Simulation summary

With r2SCAN+rVV10, we obtain for Sn4PTe2Se [No. 10] a heat of formation of -0.2 eV atom⁻¹. With r2SCAN+rVV10, we obtain for Cs3La2TbS6 [C2/m] a heat of formation of -2.2 eV atom⁻¹. With r2SCAN+rVV10, we obtain for C14H14BrNO5 [No. 4] a heat of formation of -0.2 eV atom⁻¹. With DFT-r2SCAN, we obtain for Na2UN3 [C2/m] a heat of formation of -0.8 eV atom⁻¹.